Calculated properties

Calculations on an m-ZrO2 (001) slab in vacuum (P21/c, 2 cation layers) (2 O replaced by 2 F apiece on each surface per 27 Å² cell) with r2SCAN+rVV10 (remark: not checked against measurements) yield a mean cation Bader charge in cation layer 1 (counted from the surface, mean of both faces) of 2.77 e. With r2SCAN+rVV10, we obtain for an unsupported (011) nanosheet comprising 8 cationic layers of orthorhombic Pca21-HfO2 (polar axis along c, under -1.5% biaxial strain, 1 OH⁻ adsorbed on the positive surface and 1 H⁺ on the negative surface per 36 Å² cell) (remark: not checked against measurements) a mean cation Bader charge in cation layer 1 (counted from the polarization's positive face) of 2.61 e, a mean cation Bader charge in cation layer 2 (counted from the polarization's positive face) of 2.63 e, a mean cation Bader charge in cation layer 3 (counted from the polarization's positive face) of 2.65 e, a mean cation Bader charge in cation layer 4 (counted from the polarization's positive face) of 2.65 e, a mean cation Bader charge in cation layer 5 (counted from the polarization's positive face) of 2.66 e and a mean cation Bader charge in cation layer 6 (counted from the polarization's positive face) of 2.66 e.